formula; space group; method; result
tetragonal Pd12ScY3; P4/mmm; r2SCAN meta-GGA; "elastic stiffness constant C11 196 GPa; elastic stiffness constant C12 117 GPa; elastic stiffness constant C13 113 GPa; elastic stiffness constant C33 198 GPa; elastic stiffness constant C44 74.1 GPa; elastic stiffness constant C66 73.6 GPa"
orthorhombic Co2Hf2In; Immm; r2SCAN meta-GGA; "elastic stiffness constant C11 211 GPa; elastic stiffness constant C12 107 GPa; elastic stiffness constant C13 117 GPa; elastic stiffness constant C22 231 GPa; elastic stiffness constant C23 90.6 GPa; elastic stiffness constant C33 201 GPa"
triclinic C22H34CoN2O20Zn; P-1; r²SCAN+U+rVV10; "elastic stiffness constant C11 25.4 GPa; elastic stiffness constant C12 25.2 GPa; elastic stiffness constant C13 17.1 GPa; elastic stiffness constant C22 99.4 GPa; elastic stiffness constant C23 32.4 GPa; elastic stiffness constant C33 67.0 GPa"
tetragonal B2CY; P42/mbc; r2SCAN meta-GGA; "elastic stiffness constant C11 477 GPa; elastic stiffness constant C12 99.4 GPa; elastic stiffness constant C13 61.8 GPa; elastic stiffness constant C33 305 GPa; elastic stiffness constant C44 120 GPa; elastic stiffness constant C66 170 GPa"